Calculated properties

Within r²SCAN+rVV10, beta-PbO2 (P42/mnm) (+3% biaxial strain in the (001) plane) is found to have a theoretical band-gap energy of 0.00 eV. Measurements on unstrained PbO2 (β, P42/mnm) find an optical gap of 1.7 eV.

Within HSE06, rhombohedral PbSrSSe (R3m) (fixed SrCaSSe cell) is found to have a theoretical band-gap energy of 2.25 eV.